Simulation summary

- orthorhombic LaAu₃Sn in Cmcm: r2SCAN real part of the dielectric constant at a wavelength of 633 nm -8.4, imaginary part of the dielectric function at 633 nm 18